Crystal & Symmetry & Case & Functional & Remark & Result \\
\hline
MnGa$_{2}$SeS$_{3}$ & No. 1 & - & r2SCAN and HSE06 & signs depend on the cell's orientation & piezoelectric constant d11 -0.5 pC/N; piezoelectric constant d12 0.5 pC/N; piezoelectric constant d13 0.0 pC/N; piezoelectric constant d14 2.4 pC/N; piezoelectric constant d15 0.3 pC/N; piezoelectric constant d16 0.1 pC/N \\
RhBr3 & C2/m & holes & r2SCAN with spin–orbit coupling & The undoped crystal's own electrons and holes change the coefficient by 10 μV/K or more up to 10¹⁸ per cm³ at 900 K, and the second set's often at heavier doping and lower temperature too. Those values hang on the gap, and on giving electrons and holes the same relaxation time. r2SCAN usually makes a gap too narrow. HSE06 gives these bands a gap of 2.49 eV & Seebeck coefficient at 900 K and a carrier concentration of 1e+18 cm⁻³ 730 μV K⁻¹; Seebeck coefficient at 900 K and a carrier concentration of 1e+19 cm⁻³ 600 μV K⁻¹; Seebeck coefficient at 900 K and a carrier concentration of 1e+20 cm⁻³ 403 μV K⁻¹; Seebeck coefficient at 900 K and a carrier concentration of 1e+21 cm⁻³ 205 μV K⁻¹ \\
Hf$_{2}$ZrNi$_{4}$Bi$_{4}$ & No. 121 & - & r2SCAN & - & wavenumber ν̃ of the most intense IR line 228 cm^-1; intensity of the strongest infrared line 883 km/mol; total intensity of the IR-active modes 2412 km/mol; highest polar longitudinal optical phonon frequency 240 cm^-1 \\
LaCoC$_{2}$ & No. 9 & hole-type charge carriers & HSE06 with spin–orbit coupling & - & Seebeck coefficient at 300 K and a carrier concentration of 1e+18 cm⁻³ 539 μV K⁻¹; Seebeck coefficient at 300 K and a carrier concentration of 1e+19 cm⁻³ 431 μV K⁻¹; Seebeck coefficient at 300 K and a carrier concentration of 1e+20 cm⁻³ 234 μV K⁻¹; Seebeck coefficient at 300 K and a carrier concentration of 1e+21 cm⁻³ 59 μV K⁻¹ \\
Na3FeO3 & P21/c & - & r2SCAN+U & - & net magnetic moment μ 0.00 μB per atom \\
YScGe2O7 & C2 & - & r2SCAN & signs depend on the cell's orientation & r$_{43}$ -1.49 pm/V; r$_{32}$ -1.34 pm/V; r$_{61}$ 1.25 pm/V; r$_{52}$ 0.71 pm/V; r$_{22}$ -0.66 pm/V; r$_{63}$ 0.65 pm/V \\
BaGa2SiS6 & P1 & at 300 K & r2SCAN & - & κ$_{L}$ along a 1.1 W m⁻¹ K⁻¹; LTC along the b-axis 1.1 W m⁻¹ K⁻¹; κ$_{lat}$ (c axis) 1.0 W m⁻¹ K⁻¹ \\
thiospinel MnSc$_{2}$S$_{4}$ & - & - & r2SCAN and PBEsol+U & - & ε(0) 15.3 \\
Li$_{4}$UO$_{5}$ & No. 87 & - & r2SCAN & - & u$_{rms}$ of Li along c at 298 K 0.144 Å; square root of the mean-square displacement (MSD) of Li along an axis normal to c at 298 K 0.120 Å; u$_{rms}$ of U along c at 298 K 0.054 Å; square root of the mean-square displacement (MSD) of U along an axis normal to c at 298 K 0.061 Å; u$_{rms}$ of O along c at 298 K 0.099 Å; square root of the mean-square displacement (MSD) of O along an axis normal to c at 298 K 0.088 Å \\
bismuth scandium oxide (BiScO$_{3}$) & No. 62 & - & HSE06 & - & ε$_{∞}$ 4.92; index of refraction (n) 2.22; linear birefringence 0.096; below-bandgap Fresnel reflectance 0.143; α$_{el}$ 9.32 Å³ per formula unit \\
4H-stannic selenide & - & - & HSE06 with spin–orbit coupling & - & intrinsic Seebeck coefficient along the a axis at 600 K -640 μV K⁻¹; intrinsic Seebeck coefficient along the a axis at 900 K -477 μV K⁻¹; intrinsic Seebeck coefficient along the c axis at 600 K -407 μV K⁻¹; intrinsic Seebeck coefficient along the c axis at 900 K -308 μV K⁻¹ \\
Cu$_{2}$HgGeTe$_{3}$S & No. 8 & hole-type charge carriers & r2SCAN with spin–orbit coupling & The undoped crystal's own electrons and holes change the coefficient by 10 μV/K or more up to 10²⁰ per cm³ at 300 K, up to 10²⁰ at 600 K and up to 10²⁰ at 900 K, and the second set's often at heavier doping and lower temperature too. Those values, of which some even have their sign reversed, hang on the overlap, and on giving electrons and holes the same relaxation time. r2SCAN can close a real gap. HSE06 gives these bands a gap of 0.27 eV & Seebeck coefficient at 900 K and a carrier concentration of 1e+18 cm⁻³ -21 μV K⁻¹; Seebeck coefficient at 900 K and a carrier concentration of 1e+19 cm⁻³ -11 μV K⁻¹; Seebeck coefficient at 900 K and a carrier concentration of 1e+20 cm⁻³ 72 μV K⁻¹; Seebeck coefficient at 900 K and a carrier concentration of 1e+21 cm⁻³ 116 μV K⁻¹ \\